First-principles data

formula  symmetry  case  theory  cleavage energy Ecl [J m⁻²]
monoclinic ordered ZrS1.5Se0.5  C2/m, monoclinic  ultrathin sheet, 2-layer stack  r²SCAN+rVV10  0.28
AuHS  Aem2  sheet, 2 layers  vdW-DF3-opt2  0.36